Calculated properties

We ran LDA on orthorhombic copper germanate (remark: not the ground state; doubtful: it includes the strain energy of another functional's geometry) and found that its formation energy is -1.45 eV per atom.
We ran rMS-RPBEl on PtNi2Al in I-4m2, no. 119 and found that its formation energy is -0.58 eV per atom.
When InGa3As2SbP in Pm is calculated with LDA, the formation energy is -0.22 eV per atom.
We ran LDA on TaW2MoSi8 in Cmmm, no. 65 and found that its formation energy is -0.49 eV per atom.
We ran MS1 on Mg2Ta2O7 in Fd-3m, no. 227 and found that its formation energy is -2.74 eV per atom.
We ran r²SCAN on Ti2MoVN4 in P3m1, no. 156 and found that its formation energy is -1.26 eV per atom.
When Pb3TeO4I2 in Amm2, no. 38 is calculated with HSE, the formation energy is -1.06 eV per atom.
We ran r2SCAN+rVV10 on Mg7S2Se3Te2 in R3m and found that its formation energy is -1.36 eV per atom.
We ran MACE-MPA-0 (machine-learned potential) on PbHg3S4 in I-42m, no. 121 and found that its formation energy is -0.16 eV per atom.
When SrAg2Se2 in I4/mmm, no. 139 is calculated with GGA-PBEsol, the formation energy is -0.81 eV per atom.
We ran r2SCAN+rVV10 on PdNi2InSb in P3m1, no. 156 and found that its formation energy is -0.25 eV per atom.
When HfZrPtTe4S2 in Cm, no. 8 is calculated with vdW-DF-cx (remark: doubtful: it includes the strain energy of another functional's geometry), the formation energy is -0.73 eV per atom.
When Al4AsSe3 in I4/mmm, no. 139 is calculated with RPA@r2SCAN, the formation energy is -0.54 eV per atom.
We ran optB88-vdW on CaCu2SiSe4 in I-42m (remark: doubtful: it includes the strain energy of another functional's geometry) and found that its formation energy is -0.69 eV per atom.
When PbHgSTe in Pmm2, no. 25 is calculated with GGA-PBEsol (remark: doubtful: it relaxed to a cell whose proportions differ from the given one's by over 8%), the formation energy is -0.18 eV per atom.
When CuInBr4 in I-4 is calculated with PET-OMAD-S+D3(BJ) (machine-learned potential), the formation energy is -0.80 eV per atom.
We ran vdW-DF-cx on Zr3Ir6FeCo2 in C2/m (remark: not the ground state; doubtful: it includes the strain energy of another functional's geometry) and found that its formation energy is -0.55 eV per atom.
When HgP2 in P63/mmc, no. 194 is calculated with HSE06+D3(BJ), the formation energy is 0.05 eV per atom.
We ran PET-OMAD-S (machine-learned potential) on MgCdZn2Te2S2 in P2, no. 3 and found that its formation energy is -0.66 eV per atom.
We ran MS2 on RhCu2Al in P4/mmm and found that its formation energy is -0.44 eV per atom.
We ran r2SCAN+D3(BJ) on SrHN in I4mm, no. 107 and found that its formation energy is -0.86 eV per atom.
When BeZn2O3 in Imm2, no. 44 is calculated with r²SCAN, the formation energy is -2.02 eV per atom.
We ran r2SCAN+SOC on niobium monotelluride in P63/mmc, no. 194 and found that its formation energy is -0.16 eV per atom.
When AgHg2InTe2Se2 in Fmm2 is calculated with HSE, the formation energy is -0.38 eV per atom.
When Mg4AgPt3Sb4 in P-43m is calculated with HSE (remark: doubtful: it includes the strain energy of another functional's geometry), the formation energy is -0.71 eV per atom.
When La2AuSi in Amm2, no. 38 is calculated with SevenNet-0 (machine-learned potential), the formation energy is -0.78 eV per atom.
When LaIn2AuO6 in P-1 is calculated with HSE, the formation energy is -1.63 eV per atom.
When Pb2Si3C4Ge in I-4m2, no. 119 is calculated with HSE, the formation energy is 0.75 eV per atom.
We ran optPBE-vdW on W2VSi2Ge in Cmmm and found that its formation energy is 0.21 eV per atom.
We ran r²SCAN on La2In3AgS8 in Imm2, no. 44 and found that its formation energy is -1.24 eV per atom.
We ran mBEEF on Ta2P3 in P-6m2, no. 187 and found that its formation energy is -0.60 eV per atom.
We ran RPA@r2SCAN on ScCa2BiO6 in R3 and found that its formation energy is -2.67 eV per atom.